Within a mean-field microkinetic model on rev-vdW-DF2 (worse than guessing on published processes), thermal (plasma-free) ALD of Mo on Mo(110), Mo(CH2CHCHCH2)3 + NH3 chemistry (doses: 10 Pa for 2 s then 100 Pa for 10 s, with 5 s purges) (remark: this model missed its lab check; the precursor already loosens a ligand as it lands; the model has no sink for the precursor's carbon, so any that stays limits growth; no growth of Mo, with solid MoC favoured; that may be false, as this functional puts deposition too far uphill) is found to have a net Mo loading per cycle at T = 200 °C of 0.00 atoms/nm².